Crystal, System, Theory, Remark, Result
interstitial O solute at the (011) twin interface in NiSi with the MnP structure, solute coverage 3.01 atoms/nm², r2SCAN + Landauer transport, this method missed its lab check on pure metals' clean boundaries; may not be converged, solute contribution to the specific grain boundary resistance -0.030 fΩ m²; resistance-area product 1.81 fΩ m²; average probability of electron reflection 50.5 %; Landauer conductance divided by cross-sectional area 0.2790 ×10¹⁵ S/m²
H at the Σ17 (410)[001] symmetric tilt grain boundary in fcc Cu, "interstitial impurity, 1.26 impurity atoms per nm²", r2SCAN + Landauer transport, this method missed its lab check on pure metals' clean boundaries; may not be converged, solute contribution to the specific grain boundary resistance 0.022 fΩ m²; resistance-area product 0.151 fΩ m²; average probability of electron reflection 14.7 %; Landauer conductance divided by cross-sectional area 0.9688 ×10¹⁵ S/m²
CsCl-type NiAl bicrystal with P-for-Ni substitution at its Σ5 (210)[001] symmetric tilt boundary, solute coverage 5.45 atoms/nm², r2SCAN + Landauer transport, this method missed its lab check on pure metals' clean boundaries; the solute changed the boundary's structure; may not be converged, solute contribution to the specific grain boundary resistance 0.83 fΩ m²; resistance-area product 1.65 fΩ m²; average probability of electron reflection 62.6 %; Landauer conductance divided by cross-sectional area 0.3800 ×10¹⁵ S/m²
C at the asymmetric 35.4° grain boundary (1 -4 1)/(-11 -4 5) (Σ27) in bcc Mo, "lowest-energy configuration from the search, coverage 3.17 nm⁻²", r2SCAN + Landauer transport, this method missed its lab check on pure metals' clean boundaries; the solute changed the boundary's structure, solute contribution to the specific grain boundary resistance 0.112 fΩ m²; resistance-area product 1.06 fΩ m²; mean electron reflection probability for incidence from the (1 -4 1) grain 56.6 %; mean electron reflection probability for incidence from the (-11 -4 5) grain 56.0 %; Landauer conductance divided by cross-sectional area 0.5328 ×10¹⁵ S/m²
Sn_Si substitution at the Σ11 (113)[1-10] STGB in CaF2-type CoSi2, solute coverage 2.13 atoms/nm², PBEsol + Landauer transport, the same calculation in r2SCAN missed its lab check on pure metals' clean boundaries; may not be converged, solute contribution to the specific grain boundary resistance 0.050 fΩ m²; resistance-area product 1.92 fΩ m²; average probability of electron reflection 60.9 %; Landauer conductance divided by cross-sectional area 0.3169 ×10¹⁵ S/m²
Cu-substituted (112)[1-10] STGB (Si site) of C11b MoSi2, solute coverage 2.44 atoms/nm², r2SCAN + Landauer transport, "this method missed its lab check on pure metals' clean boundaries; may not be converged; sensitive to the cell, as the crystal has few channels", solute contribution to the specific grain boundary resistance 9.9 fΩ m²; resistance-area product 24.8 fΩ m²; average probability of electron reflection 76.3 %; Landauer conductance divided by cross-sectional area 0.03079 ×10¹⁵ S/m²
F at the Σ5 (210)[001] symmetric tilt grain boundary in fcc Rh, "interstitial impurity, 3.1 impurity atoms per nm²", PBEsol + Landauer transport, the same calculation in r2SCAN missed its lab check on pure metals' clean boundaries; the solute changed the boundary's structure, solute contribution to the specific grain boundary resistance 0.165 fΩ m²; resistance-area product 0.482 fΩ m²; average probability of electron reflection 53.1 %; Landauer conductance divided by cross-sectional area 1.100 ×10¹⁵ S/m²
Cu at a (11-24)[1-100] STGB in hcp Ru, "substitutional (Ru replaced), solute loading 3.1 atoms per nm²", r2SCAN + Landauer transport, this method missed its lab check on pure metals' clean boundaries; may not be converged, solute contribution to the specific grain boundary resistance -0.077 fΩ m²; resistance-area product 0.665 fΩ m²; average probability of electron reflection 54.0 %; Landauer conductance divided by cross-sectional area 0.8109 ×10¹⁵ S/m²
B at the Σ5 (310)[001] symmetric tilt grain boundary in fcc Ir, "interstitial impurity, 1.07 impurity atoms per nm²", LAK + Landauer transport, the same calculation in r2SCAN missed its lab check on pure metals' clean boundaries; may not be converged, solute contribution to the specific grain boundary resistance -0.001 fΩ m²; resistance-area product 0.819 fΩ m²; average probability of electron reflection 62.2 %; Landauer conductance divided by cross-sectional area 0.7604 ×10¹⁵ S/m²
P substituting for Al at the Σ3 (111)[1-10] symmetric tilt grain boundary in CsCl-type RuAl, 3.24 solute atoms per nm², LAK + Landauer transport, the same calculation in r2SCAN missed its lab check on pure metals' clean boundaries; may not be converged, solute contribution to the specific grain boundary resistance 0 fΩ m²; resistance-area product 1.52 fΩ m²; average probability of electron reflection 67.9 %; Landauer conductance divided by cross-sectional area 0.4457 ×10¹⁵ S/m²
P substituting for Sc at the Σ3 (112)[1-10] symmetric tilt grain boundary in L12 Al3Sc, solute coverage 0.61 atoms/nm², r2SCAN + Landauer transport, this method missed its lab check on pure metals' clean boundaries; may not be converged, solute contribution to the specific grain boundary resistance 0.030 fΩ m²; resistance-area product 1.81 fΩ m²; average probability of electron reflection 50.5 %; Landauer conductance divided by cross-sectional area 0.2784 ×10¹⁵ S/m²
interstitial fluorine impurity at the (101) twin interface in C54 TiSi2, "solute loading 2.49 atoms nm⁻², a the shortest axis, c the longest", r2SCAN + Landauer transport, this method missed its lab check on pure metals' clean boundaries; may not be converged, solute contribution to the specific grain boundary resistance 0.533 fΩ m²; resistance-area product 1.52 fΩ m²; average probability of electron reflection 49.4 %; Landauer conductance divided by cross-sectional area 0.3259 ×10¹⁵ S/m²